Simulation summary

r²SCAN+D3(BJ) predicts that a 2D sheet of GeP (R-3m) (3-layer-thick film) has an ionization potential of 5.12 eV.
DFT (PBEsol) gives the neutral point defect V_Al (site 2 of 2) in In5Al2As7 (P1) (28-site supercell, all Δμ = 0 relative to the elemental phases) a formation energy of 3.51 eV.
r²SCAN+D3(BJ) gives the point defect As_Se (site 1 of 7) in In5Ga3TeSe7 (Pm) (3.57% As-doped) a lattice constant a of 6.909 Å, a lattice constant b of 3.963 Å, a lattice constant c of 16.58 Å, a mean distance from the doped site to its 3 nearest neighbours of 2.578 Å and a change in volume per atom of -0.568 %.
MACE-MPA-0 (machine-learned potential) gives Y2FeAl6 (Fm-3m) a shear modulus (Hill average) of 56.85 GPa, a Young's modulus (Hill average) of 138.8 GPa, an elastic constant C11 of 187.2 GPa, an elastic constant C12 of 30.59 GPa, an elastic constant C44 of 45.79 GPa and a highest zone-centre vibration of the computed cell of 350.4 cm⁻¹.